Calculated properties

* Mg2LaZn2 (100) surface [#139], 8.6-Å-thick slab: r2SCAN average nearest-neighbor distance 2.730 Å, z_max − z_min of the slab's atomic positions 6.430 Å, separation of the closest pair of atoms 2.489 Å
* SnSi3C [R3m], (11-20) surface, 7.4 Å film: r2SCAN average nearest-neighbor distance 2.103 Å, z_max − z_min of the slab's atomic positions 7.650 Å, separation of the closest pair of atoms 1.758 Å
* NbTi2SnS8 [C2], sheet, 3 layers: r²SCAN+D3(BJ) average nearest-neighbor distance 2.409 Å, separation of the outermost nuclei along the surface normal 14.38 Å, avg. interlayer spacing 5.755 Å
* Au3In2Sb [Cmcm], (010) surface, 3.7 Å film: r2SCAN average nearest-neighbor distance 2.715 Å, z_max − z_min of the slab's atomic positions 2.183 Å, separation of the closest pair of atoms 2.708 Å
* Ta2NbC3 (10-10) surface [#164], 10.9-Å-thick slab: r2SCAN average nearest-neighbor distance 2.119 Å, z_max − z_min of the slab's atomic positions 9.716 Å, separation of the closest pair of atoms 2.012 Å
* NaLiZnTe2 [P3m1], (11-20) surface, 13.3 Å film: HSE06 average nearest-neighbor distance 2.739 Å, z_max − z_min of the slab's atomic positions 11.84 Å, separation of the closest pair of atoms 2.552 Å
* NiSe, (110)-oriented slab, thickness ≈ 9 Å, Te substituted for the outermost Se: PBEsol average nearest-neighbor distance 2.253 Å, separation of the outermost nuclei along the surface normal 8.822 Å, nearest-neighbor distance between a substituted site and the rest of the film 2.427 Å
* Ba2SrAu6 (10-10) surface [#191], 14.3-Å-thick slab: r2SCAN average nearest-neighbor distance 2.956 Å, z_max − z_min of the slab's atomic positions 11.93 Å, separation of the closest pair of atoms 2.737 Å
* Pt3Pd2 [I4/mmm], (110) surface, 3.9 Å film: r2SCAN average nearest-neighbor distance 2.683 Å, z_max − z_min of the slab's atomic positions 2.018 Å, separation of the closest pair of atoms 2.616 Å
* Au2In, (101) film, about 9 Å thick, with Bi for the outermost In: PBEsol average nearest-neighbor distance 2.782 Å, separation of the outermost nuclei along the surface normal 7.770 Å, nearest-neighbor distance between a substituted site and the rest of the film 2.800 Å
* Zr2VSi2 (100) surface [#127], 6.6-Å-thick slab: r2SCAN average nearest-neighbor distance 2.566 Å, z_max − z_min of the slab's atomic positions 5.418 Å, separation of the closest pair of atoms 2.405 Å
* CaAuBi2 (100) surface [#129], 11.7-Å-thick slab: r2SCAN average nearest-neighbor distance 3.029 Å, z_max − z_min of the slab's atomic positions 10.28 Å, separation of the closest pair of atoms 2.815 Å
* CoCu2 (001) surface [#10], 18.5-Å-thick slab: r2SCAN average nearest-neighbor distance 2.425 Å, z_max − z_min of the slab's atomic positions 16.62 Å, separation of the closest pair of atoms 2.349 Å
* Rb2WF4Cl2 [C2/m], (010) surface, 9.2 Å film: r2SCAN average nearest-neighbor distance 2.261 Å, z_max − z_min of the slab's atomic positions 8.476 Å, separation of the closest pair of atoms 1.871 Å
* Ga2Al2NP3 [R3m], (11-20) surface, 7.3 Å film: r2SCAN average nearest-neighbor distance 2.143 Å, z_max − z_min of the slab's atomic positions 6.302 Å, separation of the closest pair of atoms 1.805 Å
* Pt2Pd2Ni5 [C2/m], (100) surface, 5.2 Å film: PBEsol average nearest-neighbor distance 2.422 Å, z_max − z_min of the slab's atomic positions 4.212 Å, separation of the closest pair of atoms 2.310 Å